r2SCAN-D4//ωB97X-D3(BJ) run on the gas-phase dissociative electron attachment e⁻ + TiH(vinyl)3 → Ti(vinyl)3 + H⁻ (remark: not checked against measurements) finished: 0 K thermochemical threshold energy = 1.85 eV
CCSD(T)//ωB97X-D3(BJ) run on gas-phase dissociative electron attachment e⁻ + TeH(OtBu) → TeH + OtBu⁻ (remark: not checked against measurements) finished: 0 K thermochemical threshold energy = 0.28 eV
ωB97M-V//ωB97X-D3(BJ) run on gas-phase dissociative electron attachment e⁻ + LaCp2(SH) → LaCp(SH)⁻ + Cp (remark: not checked against measurements) finished: 0 K thermochemical threshold energy = 3.77 eV
B2GP-PLYP-D3(BJ)//ωB97X-D3(BJ) run on gas-phase dissociative ionization e⁻ + Te(NMe2) → Te + NMe2⁺ (rearranged) + 2 e⁻ (remark: not checked against measurements) finished: 0 K thermochemical threshold energy = 7.64 eV
ωB97M-V//ωB97X-D3(BJ) run on the gas-phase dissociative electron attachment e⁻ + MgCl(NEtMe) → Mg(NEtMe) + Cl⁻ (remark: not checked against measurements) finished: 0 K thermochemical threshold energy = 1.38 eV
PBE0-D3(BJ)//ωB97X-D3(BJ) run on gas-phase dissociative electron attachment e⁻ + SeH(OSiMe3) → SeH + OSiMe3⁻ (remark: not checked against measurements) finished: 0 K thermochemical threshold energy = -0.15 eV
r2SCAN-D4//ωB97X-D3(BJ) run on gas-phase ion-pair formation e⁻ + VEt4 → VEt3⁺ (rearranged) + C2H5⁻ + e⁻ (remark: not checked against measurements) finished: 0 K thermochemical threshold energy = 8.46 eV
B2GP-PLYP-D3(BJ)//ωB97X-D3(BJ) run on gas-phase ion-pair formation e⁻ + AsH(NMe2) → AsH⁻ + NMe2⁺ (rearranged) + e⁻ (remark: not checked against measurements) finished: 0 K thermochemical threshold energy = 7.14 eV